Simulation summary

vdW-DF2 predicts that Ca2TeF2 in P-3m1 has an electron effective mass of 0.48 m_e. HSE predicts that Ba<sub>3</sub>MgTa<sub>2</sub>O<sub>9</sub> in P-3m1, no. 164 has an electron effective mass of 0.68 m_e. HISS gives C<sub>5</sub>FeO<sub>5</sub> in C2/c, no. 15 an electron effective mass of 3.35 m_e. r2SCAN+rVV10 gives GeCl<sub>2</sub>F<sub>3</sub>I in Cmce, no. 64 an electron effective mass of 1.00 m_e. GGA-PBEsol predicts that KMg<sub>4</sub>PAs<sub>2</sub> in P4/mmm, no. 123 (pressurized to 1 GPa) (remark: doubtful) has an electron effective mass of 0.39 m_e. SCAN+rVV10 predicts that CdBiAsO<sub>5</sub> in P-1, no. 2 has an electron effective mass of 1.17 m_e. TASK predicts that CsPo in Pbam, no. 55 has an electron effective mass of 1.21 m_e. rVV10 gives Al<sub>3</sub>N<sub>2</sub>As in R32, no. 155 an electron effective mass of 0.26 m_e. In experiments on BP (zincblende, F-43m), the electron mass is 0.67 m_e (300 K). HLE17 gives BP in P6<sub>3</sub>/mmc, no. 194 (remark: doubtful) an electron effective mass of 0.33 m_e. HLE17 predicts that Sn2SSeTe2 in P2 has an electron effective mass of 0.15 m_e. r2SCAN+rVV10 predicts that dry ice (CO<sub>2</sub>) ([110] axis strained uniaxially by -1.5%) has an electron effective mass of 0.71 m_e. GGA-PBEsol gives NaLiCa<sub>2</sub>I<sub>6</sub> in R3, no. 146 an electron effective mass of 0.83 m_e. HSE gives InSbSe<sub>2</sub> in R3m, no. 160 an electron effective mass of 0.22 m_e. vdW-DF-C09 gives Cd<sub>2</sub>Zn<sub>2</sub>SSe<sub>3</sub> in P3m1, no. 156 an electron effective mass of 0.09 m_e. HSE predicts that Mg<sub>3</sub>Cd<sub>2</sub>ZnTe<sub>6</sub> in P-4m2, no. 115 has an electron effective mass of 0.15 m_e. HSE predicts that BeAs<sub>2</sub> in C2/c, no. 15 ((001)-plane biaxial strain: +0.8%) has an electron effective mass of 0.22 m_e.